Simulation summary

formula	space group	functional	remark	enthalpy of mixing ΔH_mix from the P4/nmm end members NaBeP and NaBeAs [meV atom⁻¹]
ordered NaBeAs₀.₂₅P₀.₇₅	I4mm	HSE06 hybrid DFT	doubtful: it includes the strain energy of another functional's geometry	1.777